Calculated properties

When ScAgCuIn (space group F-43m, #216) (+2% biaxial strain in the (001) plane) is calculated with SG4, the density of states within about 0.2 eV of the Fermi level is 0.380 states/eV per atom, the mean Fermi velocity is 5.853 10⁵ m/s, the energy relative to the unstrained cell is 3.776 meV/atom and the mean in-plane stress, positive in tension is 1.656 GPa.

When Nb2Ni (space group Fmmm, #69) is calculated with AM05, the density of states within about 0.2 eV of the Fermi level is 0.814 states/eV per atom and the mean Fermi velocity is 4.539 10⁵ m/s.

When In2Au3Sb5 (space group R3m, #160) is calculated with rev-vdW-DF2, the density of states within about 0.2 eV of the Fermi level is 0.593 states/eV per atom.

We ran SOGGA on CaMgZn2Al (space group I-4m2) (+0.75% biaxial strain in the (001) plane) and found that its density of states within about 0.2 eV of the Fermi level is 0.486 states/eV per atom, its energy relative to the unstrained cell is 0.479 meV/atom and its mean in-plane stress, positive in tension is 0.594 GPa.

When SnTe2 (space group R-3m) is calculated with HSE06+D3(BJ), the density of states within about 0.2 eV of the Fermi level is 0.428 states/eV per atom and the mean Fermi velocity is 6.691 10⁵ m/s.

We ran r2SCAN on BaPdZn2Si (space group I4mm, #107) (+1.5% shear strain between [110] and [001]) and found that its density of states within about 0.2 eV of the Fermi level is 0.432 states/eV per atom, its energy relative to the unstrained cell is 0.515 meV/atom and its shear stress is 0.548 GPa.

We ran LDA on ScMn2Si2 (space group I4/mmm, #139) (on the lattice of ErMn2Si2) and found that its density of states within about 0.2 eV of the Fermi level is 0.618 states/eV per atom, its spin polarisation near the Fermi level is 3.60 % and its largest spin moment on one atom is 1.678 μB.

When In3Al2N4As (space group R3m, #160) (-3% biaxial strain in the (10-10) plane, other dimensions held) is calculated with PBEsol, the density of states within about 0.2 eV of the Fermi level is 0.051 states/eV per atom, the energy relative to the unstrained cell is 27.65 meV/atom and the mean in-plane stress, positive in tension is -10.02 GPa.

We ran HSE06 on Ta2W3N5 (space group P-6m2) and found that its density of states within about 0.2 eV of the Fermi level is 0.347 states/eV per atom.

When V2Sn (space group I4/mmm, #139) is calculated with PBEsol, the density of states within about 0.2 eV of the Fermi level is 0.671 states/eV per atom and the mean Fermi velocity is 3.285 10⁵ m/s.

When LaRu2 (space group Fd-3m, #227) (on the lattice of LaCo2) is calculated with r2SCAN, the density of states within about 0.2 eV of the Fermi level is 1.152 states/eV per atom.

When Ti2PdAu (space group Fm-3m) (on the lattice of Sc2PdAu) is calculated with WC, the density of states within about 0.2 eV of the Fermi level is 1.641 states/eV per atom, the mean Fermi velocity is 2.357 10⁵ m/s, the spin polarisation near the Fermi level is 35.03 % and the largest spin moment on one atom is 0.520 μB.

We ran PBEsol+SOC on ordered Zr0.5Hf0.5Ru (space group Fm-3m, #225) and found that its density of states within about 0.2 eV of the Fermi level is 0.240 states/eV per atom and its mean Fermi velocity is 4.264 10⁵ m/s.

We ran r²SCAN+rVV10 on Ti2AuNi3Al2 (space group P-4m2, #115) and found that its density of states within about 0.2 eV of the Fermi level is 0.751 states/eV per atom.

When Nb2Al (space group I4/mmm, #139) is calculated with OFR2, the density of states within about 0.2 eV of the Fermi level is 1.047 states/eV per atom and the mean Fermi velocity is 2.757 10⁵ m/s.

When Ti2Pt2Ni2InAl (space group P-4m2, #115) is calculated with LDA, the density of states within about 0.2 eV of the Fermi level is 0.802 states/eV per atom.

When TiMoNi2Zn2 (space group P-3m1, #164) is calculated with HSE06, the density of states within about 0.2 eV of the Fermi level is 0.188 states/eV per atom, the shear modulus (Hill average) is 84.69 GPa, the Young's modulus (Hill average) is 218.9 GPa, the elastic constant C11 is 309.4 GPa, the elastic constant C12 is 119.7 GPa and the elastic constant C13 is 82.74 GPa.

We ran r²SCAN+D3(BJ) on TiRhSn (space group P63/mmc) (on the lattice of TiRhGe) and found that its density of states within about 0.2 eV of the Fermi level is 0.566 states/eV per atom.

When Li3Ga (space group Fm-3m, #225) (-2.4% biaxial strain in the (110) plane) is calculated with HSEsol, the density of states within about 0.2 eV of the Fermi level is 0.326 states/eV per atom, the mean Fermi velocity is 9.672 10⁵ m/s, the energy relative to the unstrained cell is 3.684 meV/atom and the mean in-plane stress, positive in tension is -1.866 GPa.

We ran PBEsol on TaNbN (space group P31m, #157) and found that its density of states within about 0.2 eV of the Fermi level is 0.370 states/eV per atom, its shear modulus (Hill average) is 145.6 GPa, its Young's modulus (Hill average) is 374.1 GPa, its elastic constant C11 is 472.7 GPa, its elastic constant C12 is 180.5 GPa and its elastic constant C13 is 208.6 GPa.

We ran HISS on MoPdGe (space group P-62m, #189) (on the lattice of TiPdGe) and found that its density of states within about 0.2 eV of the Fermi level is 0.571 states/eV per atom.

When PdPtAgGa (space group I4/mmm, #139) (+2% biaxial strain in the (001) plane) is calculated with HSE06, the density of states within about 0.2 eV of the Fermi level is 0.229 states/eV per atom, the energy relative to the unstrained cell is 5.237 meV/atom and the mean in-plane stress, positive in tension is 2.904 GPa.

When Hf3TaO (space group Pm-3m, #221) (+1.5% uniaxial strain along [110]) is calculated with PBEsol, the density of states within about 0.2 eV of the Fermi level is 0.539 states/eV per atom, the energy relative to the unstrained cell is 2.560 meV/atom and the uniaxial stress, positive in tension is 3.180 GPa.

We ran r²SCAN+SOC on ordered In0.5Ga0.5Pd (space group Cmcm, #63) and found that its density of states within about 0.2 eV of the Fermi level is 0.310 states/eV per atom.